| Compound | Space group | System | Method | Remark | Result |
|---|---|---|---|---|---|
| SrPuO4 | R-3m | (11-20) surface, 7.8 Å film | HSE06 | - | maximum local spin moment 2.715 Bohr magnetons |
| PtAg5 | P4/mmm, no. 123 | - | r2SCAN | - | density of states within about 0.2 eV of the Fermi energy 0.311 states/eV per atom |
| LaAuAl | Imm2, no. 44 | - | PET-MAD-S 1.6 (machine-learned potential) | - | average volume per atom 24.0 Å3/atom |
| CsMgInAs2 | C2/m, no. 12 | neutral arsenic vacancy defect (5-fold site), calculated in a cell of 30 atoms | mBJ | - | calculated widest band gap in the vicinity of the Fermi level 1.034 eV; calculated energy of the lowest unoccupied state relative to the highest occupied state 0.000 eV |
| Au2In3 | P63/mmc, no. 194 | - | HSE06 | - | calculated bandgap energy 0.00 eV |
| LiNi2IO6 | R3, no. 146 | - | mTASK | - | maximum local spin moment 1.666 Bohr magnetons |
| Sr4Zn3F14 | P-62m, no. 189 | - | r2SCAN | doubtful | direction-averaged hole mass mh (harmonic mean) 5.854 m_e |
| Hf2ZrS4Se2 | - | niobium substitutional on zirconium in a sheet, 1 of 4 replaced | HISS | doubtful | calculated widest band gap in the vicinity of the Fermi level 1.664 eV |
| full-Heusler FeCo2Ga | - | beryllium substitutional on iron, 1 of 8 replaced | MACE-MPA-0 (machine-learned potential) | - | substitution energy E_sub 0.06 eV |
| CdHgTe2 | P3m1 | Al substituting for Cd (site 3 of 3), 1 in 9 | PET-OMAD-S+D3(BJ) (machine-learned potential) | - | substitution energy E_sub 0.04 eV |
| Hf2CuZn6(0001) slab | P-3m1, no. 164 | 11.1-Å-thick slab | BEEF-vdW | - | density of states within about 0.2 eV of the Fermi energy 0.867 states/eV per atom |
| ScHf2Zr3N6 | C2/m, no. 12 | - | HSE06 | - | density of states within about 0.4 eV of the Fermi energy 0.234 states/eV per atom |
| CaCo6Sb4 | P-6m2, no. 187 | neutral cobalt vacancy defect (11-fold site), calculated in a cell of 33 atoms | PBEsol+DMFT | - | largest local d moment surviving at long times in the paramagnet 0.463 Bohr magnetons; maximum instantaneous local moment of a d shell 1.474 Bohr magnetons |
| Ta5W4Pd | P4/mmm, no. 123 | neutral tantalum vacancy defect (next to 4 Pd, 6 Ta and 4 W), vs. pure elements, 40 atoms/cell | PBEsol | - | defect formation enthalpy ΔHf 2.37 eV |
| Pt5Se8Te2 | P3m1, no. 156 | neutral platinum vacancy defect (site 1 of 5), calculated in a cell of 45 atoms | LDA | - | density of states within about 0.4 eV of the Fermi energy 0.358 states/eV per atom |
| Cs2PdS2(010) slab | Immm, no. 71 | 14.7-Å-thick slab | LDA | - | specific surface energy 0.60 J m-2 |
| NiAl2O4 (nickel aluminate) | Fd-3m, no. 227 | tin substitutional on aluminum, 1 of 16 replaced | PBEsol+SOC | - | density of states within about 0.4 eV of the Fermi energy 0.408 states/eV per atom; total magnetization of the cell 14.96 Bohr magnetons; maximum local spin moment 1.525 Bohr magnetons; maximum absolute site-resolved orbital moment m_orb 0.217 Bohr magnetons |
| Ti5Ir6Zn | Immm | (001) surface, 12.3 Å film | r2SCAN | - | avg. NN distance rNN 2.606 angstrom; geometric slab thickness excluding atomic radii 10.92 angstrom; shortest nearest-neighbor distance 2.495 angstrom |
| B2NP(110) slab | Pmc21, no. 26 | 7.5-Å-thick slab | HSE12 | - | conduction band minimum below the vacuum level 3.63 eV |
| NbMn | Pm-3m, no. 221 | - | HISS | - | density of states within about 0.4 eV of the Fermi energy 0.252 states/eV per atom |
| Ni3CuAl4 | Pmmm, no. 47 | - | BLYP | - | density of states within about 0.4 eV of the Fermi energy 0.327 states/eV per atom |
| YNiCu | - | slab model of the (110) surface, thickness ≈ 9 Å, indices referred to the ordered cell | r2SCAN | - | electron work function 3.22 eV |
| Ti2VMo2 | R-3m, no. 166 | hafnium substitutional on titanium, 1 of 14 replaced | optPBE-vdW | doubtful: it includes the strain energy of another functional's geometry | substitution energy E_sub 0.39 eV |
| LiAgIn4Se6I2 | P1, no. 1 | - | SCAN0 | - | calculated bandgap energy 2.62 eV |
| Au6AgSn | P-6m2, no. 187 | neutral hydrogen interstitial, calculated in a cell of 24 atoms | r2SCAN | - | largest atomic shift in the host crystal 0.189 angstrom |
| PtAg2Cu3 | Cm, no. 8 | palladium substitutional on platinum, 1 of 9 replaced | SevenNet-l3i5 (machine-learned potential) | - | substitution energy E_sub 0.05 eV |
| MoRu2 | - | slab model of the (0001) surface, with a thickness of about 13 Å | r2SCAN | - | electron work function 4.59 eV |
| CaScBi2(10-10) slab | R-3m, no. 166 | 12.2-Å-thick slab | PBEsol | - | electron work function 3.17 eV |
| Sr2Rh4AgSn3 | P-4m2, no. 115 | - | r2SCAN+rVV10 | - | density of states within about 0.4 eV of the Fermi energy 0.422 states/eV per atom |
| BaMgBiH(11-20) slab | P3m1, no. 156 | 4.8-Å-thick slab | HSE06 | - | IP 3.95 eV |
| AlB2-type titanium diboride | - | rhodium substitutional on titanium, 1 of 8 replaced | r2SCAN | - | substitution energy E_sub 4.15 eV |
| KHg2AlS4(001) slab | I222, no. 23 | 12.7-Å-thick slab | HSE06 | - | IP 6.67 eV |